Compound, Symmetry, Case, Theory, Remark, Substitution energy E_sub [eV]
ordered HgS₀.₂₅Se₀.₅Te₀.₂₅, No. 25, "As at the Se position (As_{Se}), 1 in 8", PET-OMat-S (machine-learned potential), -, 0.96
Sr₇In₃O₂, No. 10, "Ge at the In position (Ge_{In}) (next to 2 In and 10 Sr), 1 in 6", MS-B86bl, doubtful: it includes the strain energy of another functional's geometry, 0.18
Cr3Ge, Pm-3n, "Sb substituting for Ge, 1 in 8", r2SCAN+rVV10+SOC, -, 1.52
InSn₃, No. 139, "Ag at the In position (Ag_{In}), 1 in 9", DFT-LDA, -, 0.30
Sc₆GeSe₂S₃, No. 12, "Hf at the Sc position (Hf_{Sc}) (site 2 of 2), 1 in 18", r2SCAN meta-GGA, -, 1.44
Tl₂CuAsO₄, No. 4, "Sb at the As position (Sb_{As}), 1 in 4", HSE06 hybrid DFT, doubtful: two programs disagree under PBEsol, 1.20
KNaCuAs, No. 11, "Cd at the Cu position (Cd_{Cu}), 1 in 8", BEEF-vdW, doubtful: it includes the strain energy of another functional's geometry, 0.84
Mg₂Pd₃Cu₃, No. 47, "Li at the Cu position (Li_{Cu}) (next to 4 Cu, 4 Mg and 4 Pd), 1 in 12", DFT (PBEsol), -, -0.18